Task: estimate the DFT-PBEsol result for Heusler ZrAu2In.
Answer: softest optical mode frequency at q = 0 (negative if unstable) 85.20 cm⁻¹, λ_ep 0.525 and electron MFP at 300 K 5.806 nm